At the PBEsol ΔSCF on r2SCAN+rVV10 geometries level, an S atom (in a molecule with no bond to the surface; bonded to 3 O and C) of intact adsorbed MeSO3H on amorphous HfO2 with a surface OH density of 6.7 nm⁻² (coverage 0.84 per nm²) (remark: its lab check passed, but had no case like this; one small patch, and a learned potential made the glass; at best metastable, as a reacted form is lower) shows a core-level S 2p3/2 binding energy (from the vacuum level of the adsorbate-free surface, calibrated to one measured line) of 172.89 eV.
At the DFT-PBEsol level, the band of the O-H stretch of OH bonded to Sn (3 modes per cell) at the reacting site before the step Sn-O-H* + HfCl4 → Sn-O-HfCl3* + HCl (earlier: SnCl4 binds at O-H and loses Cl as HCl, then H2O replaces the grafted group's Cl with OH, releasing HCl (three times)) on Q³ α-cristobalite SiO2(101) surface (4.9 SiOH nm⁻²) (1.6 nm² cell) shows a mean length of the stretching bonds of 0.975 Å.